DFT results

## NaLi2BiBr6 [R-3], +2.25% biaxial strain in the (0001) plane
HISS+SOC results
calculated band gap: 3.5 eV

## NbNi2 [Immm, orthorhombic], (001)-plane biaxial strain: +3.6%
HSE06 results
density of states within about 0.2 eV of the Fermi level: 0.475 states/eV per atom
mean Fermi velocity: 5.372 10⁵ m/s

## ordered Si0.75Ge0.25TeI [P1, triclinic], (010)-plane biaxial strain: -0.75%
PET-OMat-S+D3(BJ) (machine-learned potential) results
volume: 34 Å³/atom

## RbNaTeCl6 [P312], -1.2% uniaxial strain along [1-100]
r2SCAN results
remark: without LO-TO splitting
highest zone-center phonon frequency: 278 cm-1

## WMo2 [P-1], +3% biaxial strain in the (010) plane, other dimensions held
LDA results
calculated band gap: 0.0 eV

## K2Tl3InBr6 [C2, monoclinic]
HSE06 results
calculated band gap: 3.4 eV

## CoBiS [Pmn2_1, orthorhombic]
r2SCAN results
density: 9.110 g/cm³
mean distance to the nearest neighbour: 2.375 Å
lattice constant a: 3.689 Å
lattice constant b: 4.979 Å
lattice constant c: 5.954 Å
mean distance from the Bi site to its 4 nearest neighbours: 2.607 Å

## HfZr2S6 [P-31m, trigonal]
rVV10 results
lowest optical phonon at the zone centre (negative if imaginary): 55.97 cm⁻¹

## Zr6CuAg [Pm-3, cubic]
EAM (force field) results
volume: 21 Å³/atom

## PbSnS2 [Amm2, orthorhombic]
r2SCAN+rVV10+SOC results
formation energy: -0.6 eV/atom

## tetragonal YNbO4 [I41/a], -1.5% uniaxial strain along [001]
MACE-MPA-0 (machine-learned potential) results
energy relative to the unstrained cell: 1.510 meV/atom
uniaxial stress, positive in tension: -2.515 GPa

## SnBiO2Cl [I4mm, tetragonal]
r2SCAN+rVV10 results
lowest optical phonon at the zone centre (negative if imaginary): 90.62 cm⁻¹
mean lattice thermal conductivity at 300 K: 5.604 W/(m K)
lattice thermal conductivity across the c axis at 300 K: 7.828 W/(m K)
lattice thermal conductivity along the c axis at 300 K: 1.157 W/(m K)
mean lattice thermal conductivity at 300 K with a single isotope of each element: 5.646 W/(m K)

## KAuSe2 [P4/mbm]
PBEsol results
lowest optical phonon at the zone centre (negative if imaginary): 19.97 cm⁻¹

## MgSb2C2 [P-3m1]
PET-OMat-S (machine-learned potential) results
elastic constant C44: 0.57 GPa
Poisson's ratio (Hill average): 0.233

## Mo2CSi [P6_3/mmc, hexagonal], at the lattice parameters of Ti2CSi
HSE12 results
calculated band gap: 0.0 eV

## Zr4SiC2Sb [P-6m2, hexagonal]
PBEsol results
elastic constant C33: 263.3 GPa
elastic constant C44: 117.8 GPa
Poisson's ratio (Hill average): 0.278
longitudinal speed of sound in a polycrystal: 6.228 km/s
transverse speed of sound in a polycrystal: 3.454 km/s
elastic Debye temperature: 449.1 K